Computed values

r2SCAN+rVV10 gives the reaction B-O + H2O → B-OH + H-O of one molecule with one B-O bond in borophosphosilicate glass with three B and two P to 14 Si (modelled as Si28B6P4O75) (at one 1.36 Å bond picked for a low product, with the attacked B bonded to 3 O, and the leaving O to 1 B and 1 Si at an angle of 149° to the bond, at the transition state) (remark: the glass is a bond-switching model) a Bader charge on the attacked B atom of 2.44 e, a Bader charge of the leaving oxygen of -1.53 e, a QTAIM charge of the molecule's O atom of -1.33 e and a Bader charge on the transferred H atom of 0.64 e.
r2SCAN+rVV10 predicts that the reaction B-N + H2O → B-OH + H-N of one molecule with one B-N bond in amorphous SiBCN containing 8 atomic percent hydrogen (modeled as Si28B24N54C8H10) (at one 1.46 Å bond picked for a low transition state, with the attacked B bonded to 2 N and 1 C, and the leaving N to 1 B and 2 Si at angles of 109° and 114° to the bond, before the molecule comes) (remark: the glass is a bond-switching model) has a Bader charge on the attacked B atom of 2.12 e and a Bader charge of the leaving nitrogen of -2.32 e.
r2SCAN+rVV10 gives the reaction B-N + H2 → B-H + H-N of one molecule with one B-N bond in sp²-bonded a-BN (after reaction at one 1.48 Å bond chosen for a low-lying TS, a site with 3 N neighbors on the attacked B and 3 B on the leaving N, at 102° and 143° to the bond) (remark: the glass is a bond-switching model; other bonds change too) a Bader charge on the attacked B atom of 2.13 e, a Bader charge of the leaving nitrogen of -1.93 e, a Bader charge q of the attacking H from the incoming molecule of -0.63 e and a Bader charge on the transferred H atom of 0.40 e.
r2SCAN+rVV10 gives the reaction B-O + NH3 → B-NH2 + H-O of one molecule with one B-O bond in borosilicate glass with an atomic ratio B:Si = 4:15 (modeled as Si30B8O72) (at the transition state for a representative 1.36 Å B–O bond, attacked B coordinated by 3 O, leaving O by 1 B and 1 Si at 145° to the bond) (remark: the glass is a bond-switching model) a Bader charge on the attacked B atom of 2.40 e, a Bader charge of the leaving oxygen of -1.51 e, a QTAIM charge of the molecule's N atom of -1.58 e and a Bader charge on the transferred H atom of 0.63 e.